At the r²SCAN level, CdMnHf2O7 in Cmcm shows a theoretical VBM–CBM gap of 2.2 eV.
According to HSE06, LiCuGa₂O₄ in P3̄m1, #164 has a theoretical VBM–CBM gap of 3.0 eV.
According to HSE06 with spin-orbit coupling, zincblende boron phosphide has a theoretical VBM–CBM gap of 1.9 eV. In experiments on it, the band gap is 2.0 eV (zinc blende).
At the HSE06 level, Hf3Zr3Mo4N6S8Br4F2 in P1 shows a theoretical VBM–CBM gap of 2.2 eV.
According to HSE06, ordered Cs₀.₂₅K₀.₇₅MgF₃ in Cmcm, #63 has a theoretical VBM–CBM gap of 8.5 eV.
According to HSE06, YSbCl₃ in P3̄, #147 has a theoretical VBM–CBM gap of 1.5 eV.
According to r2SCAN+rVV10, Tl₃ScIn₂Se₆ in I4/mcm, #140 has a theoretical VBM–CBM gap of 1.1 eV.
According to HSE06, Ca₆ZrO₈ in Fm3̄m, #225 has a theoretical VBM–CBM gap of 5.8 eV.
According to HSE06, Ag₂CdSnSe₂S₂ in C2, #5 has a theoretical VBM–CBM gap of 1.0 eV.
According to HSEsol, Mg₃₁GaAsSe₃₁ in R3m, #160 has a theoretical VBM–CBM gap of 2.8 eV.
According to r2SCANh, Sr16Ti7IrO31F in P4mm has a theoretical VBM–CBM gap of 1.6 eV.
According to HSE06, potassium dititanate (K₂Ti₂O₅) in C2/m, #12 has a theoretical VBM–CBM gap of 5.0 eV.
According to HSE06, PbS in P4/ncc has a theoretical VBM–CBM gap of 1.9 eV. In the lab, PbS (Fm-3m) shows a band gap of 0.4 eV (bulk).
According to DD-r2SCANH with spin-orbit coupling, LiAlW₂N₄ in Pnnm, #58 has a theoretical VBM–CBM gap of 1.3 eV.
At the HSE06 level, Al₇TiV₇BO₂₈ in P1, #1 shows a theoretical VBM–CBM gap of 2.4 eV.
According to DD-RSH-CAM with spin-orbit coupling, LiAg₅Br₆ in P3m1, #156 has a theoretical VBM–CBM gap of 3.6 eV.